Calculations on tetragonal Bi₂Nb₁₀O₇ [I4/mmm] with r2SCAN yield a ΔEf of -1.55 eV per atom.
With r2SCAN, we obtain for TmGeO [R-3m] a cell volume per atom of 16.9 Å³ per atom.
Calculations on hexagonal HfSi₂ [P6₂22] with r2SCAN yield a magnetic moment per atom of 0.00 μB/atom.
With r²SCAN+rVV10, we obtain for the orthorhombic AgBa₃Bi₂HgK(201) surface [Pmm2] a surface energy σ of 0.54 J/m².
With PBEsol, we obtain for HfZrWC3 [P3m1] a density ρ of 11.70 g/cm3 and a total DOS at the Fermi energy of 0.26 per eV per atom.
With r2SCAN, we obtain for tetragonal Mo₂Si [I4/mcm] an rms group velocity of electrons at the Fermi energy of 4.24 10⁵ m/s, a plasma energy along the a direction of 4.01 eV, an ωp,b of 4.01 eV and a plasma frequency for light polarized along c of 6.10 eV.
With r2SCAN, we obtain for TbReCo [Imma] a modulus of elasticity in shear of 53 GPa and a Young modulus of 141 GPa.
Calculations on TaCrGe [P-62m] with PBEsol yield a density ρ of 11.88 g/cm3, an E_compound − E_competing phases of 25 meV atom⁻¹ and a total DOS at the Fermi energy of 0.49 per eV per atom.
With r2SCAN, we obtain for the monoclinic Ca₂Ge₂N₆Sr₃(111̄) surface [C2/c] a surface energy σ of 0.94 J/m².
Calculations on tetragonal Co₂Cu₂Hf₃Sb₄ [P4̄m2] with r2SCAN yield a density ρ of 9.59 g/cm3, an E_compound − E_competing phases of 14 meV atom⁻¹ and a cohesive energy Ec of 4.72 eV per atom.
With HSE06, we obtain for monoclinic AsBaGeSbSn [Pm] a calculated energy band gap of 0.29 eV.
Calculations on the tetragonal Au₅Sc₄Zr(111) surface [P4/m] with r2SCAN yield a work function of 3.69 eV.
Calculations on orthorhombic O₃V₂ [Ibca] with r²SCAN+U with independent particles and r²SCAN+U's gap, where absorption reaches 1 per μm yield a photon energy at α = 1 × 10⁴ cm⁻¹ of 1.21 eV.
With r2SCAN, we obtain for monoclinic CuLi₂S₂Se₂V [P2] (temperature: 300) a lattice contribution to the c-axis thermal conductivity at room temperature from Boltzmann transport theory at the r2SCAN level of 6.90 W m-1 K-1.
Calculations on orthorhombic C₂TiV [Pmmn] with PBEsol yield a ΔEf of -0.72 eV per atom.
With isotropic Eliashberg theory in r²SCAN, we obtain for InMo2Se4 [R-3m] (spin-orbit: if heavy) a Tc (iso. Eliashberg, r2SCAN, incl. any SOC correction) of 4.9 K.